Simulation summary

| crystal | case | theory | remark | result |
|---|---|---|---|---|
| Ir(MeCp)(chd) adsorbed on Ir(111) precovered with 5.0 O per nm² | 1.61 nm² cell, chd: 1,3-cyclohexadiene | rev-vdW-DF2 | - | net adsorbate charge (Bader partitioning of the electron density) 0.47 e; work function change upon adsorption, ΔΦ -1.70 eV; highest harmonic wavenumber of the adsorbate 3138 cm⁻¹ |
| SiH₃(NiPr₂) adsorbed on Si(100)-(2×1) with one OH and one H per dimer, all OH on the same side of the row | intact molecule, surface coverage 0.85 nm^-2 | r²SCAN+rVV10 | - | Bader net charge on the adsorbed molecule or its fragments 0.06 e; adsorption-induced change in vacuum level, ΔE_vac -0.36 eV |
| CH₂CH(ads) on NiSi₂(111) with Si termination | - | rev-vdW-DF2 | - | net adsorbate charge (Bader partitioning of the electron density) -0.67 e; change in work function due to adsorption of one adsorbate per 1.15 nm² -0.20 eV; highest harmonic wavenumber of the adsorbate 3100 cm⁻¹ |
| Mo(N(CH3)2)3N adsorbed on Mo/N-terminated β-Mo2N(001) | - | rev-vdW-DF2 | - | net adsorbate charge (Bader partitioning of the electron density) -0.88 e; change in work function due to adsorption of one adsorbate per 1.62 nm² -0.46 eV; highest harmonic wavenumber of the adsorbate 3051 cm⁻¹ |
| AlCl₂ on Mo(110) | - | rev-vdW-DF2 | some starts fell apart, so it may be short-lived | net adsorbate charge (Bader partitioning of the electron density) -0.29 e; change in work function due to adsorption of one adsorbate per 1.12 nm² -0.11 eV; highest harmonic wavenumber of the adsorbate 370 cm⁻¹ |
| AlMe2(OiPr) adsorbed on amorphous SiO2 with 4.1 Si-CH3 per nm² | intact molecule, surface coverage 0.69 nm^-2 | r²SCAN+rVV10 | one small patch, and a learned potential made the glass | Bader net charge on the adsorbed molecule or its fragments 0.05 e; adsorption-induced change in vacuum level, ΔE_vac -0.06 eV |
| CH₃C(O)NCH on Ru(101̄5) | - | rev-vdW-DF2 | - | net adsorbate charge (Bader partitioning of the electron density) -0.81 e; change in work function due to adsorption of one adsorbate per 1.35 nm² -0.43 eV; highest harmonic wavenumber of the adsorbate 3064 cm⁻¹ |
| Mo(CO)₆(ads) on Si-terminated t-MoSi₂(112) (Mo precoverage = 19.4 nm⁻²) | 1.65 nm² surface supercell | rev-vdW-DF2 | an adsorbed state may be short-lived | net adsorbate charge (Bader partitioning of the electron density) -3.59 e; work function change upon adsorption, ΔΦ 0.65 eV; highest harmonic wavenumber of the adsorbate 1993 cm⁻¹ |
| AlMeCl2 adsorbed on bare CoSi2(111), ending in a Si-Co-Si trilayer | coverage 0.91 per nm², intact | r²SCAN+rVV10 | at best metastable, as a reacted form is lower in r2SCAN+rVV10 | Bader net charge on the adsorbed molecule or its fragments -0.05 e; adsorption-induced work function change -0.32 eV |
| cyclo[CH₂CH₂CHCHCH]* on Al-terminated RuAl(100) | - | rev-vdW-DF2 | - | net adsorbate charge (Bader partitioning of the electron density) -0.93 e; change in work function due to adsorption of one adsorbate per 1.07 nm² -0.18 eV; highest harmonic wavenumber of the adsorbate 3081 cm⁻¹ |
| SiH4 adsorbed on bare Al(111) | coverage 0.91 per nm², intact | r²SCAN+rVV10 | some Bader basins are ill defined | Bader net charge on the adsorbed molecule or its fragments -0.04 e |
| CH₂/NiAl(110) adsorption system (Al/Ni-terminated, 8.5 CH₃/nm² preadsorbed) | 0.94 nm² surface supercell | rev-vdW-DF2 | the layer rearranges into a higher form than its reference, and a lower one may exist | net adsorbate charge (Bader partitioning of the electron density) -0.97 e; work function change upon adsorption, ΔΦ 0.16 eV; highest harmonic wavenumber of the adsorbate 2968 cm⁻¹ |
| CF₃ adsorbed on the bare (111) facet of Rh | intact molecule, surface coverage 1.01 nm^-2 | r²SCAN+rVV10 | - | Bader net charge on the adsorbed molecule or its fragments -0.36 e; adsorption-induced work function change 0.40 eV; absolute Hirshfeld spin moment of the adsorbate 0.00 Bohr magnetons |
| Cp adsorbed on Si/Ti-terminated C54-TiSi2(131) (axes a < b < c) | - | rev-vdW-DF2 | - | net adsorbate charge (Bader partitioning of the electron density) -0.48 e; change in work function due to adsorption of one adsorbate per 1.11 nm² -0.14 eV; highest harmonic wavenumber of the adsorbate 3150 cm⁻¹ |
| N₂H₄ on the (0001) face of hydroxylated hexagonal La₂O₃ with 10.0 OH/nm² | intact molecule, surface coverage 0.83 nm^-2 | r²SCAN+rVV10 | distant slab atoms move, so it may depend on the cell's size; one of several forms of this termination; the surface is metastable, as it has a lower form; a bond of the surface opens | Bader net charge on the adsorbed molecule or its fragments 0.01 e; adsorption-induced change in vacuum level, ΔE_vac -0.15 eV |
| HexSH adsorbed on β-Si3N4(0001) with 6.0 F and 6.0 NH per nm² | intact molecule, surface coverage 0.67 nm^-2 | r²SCAN+rVV10 | - | Bader net charge on the adsorbed molecule or its fragments 0.07 e; adsorption-induced change in vacuum level, ΔE_vac -0.33 eV |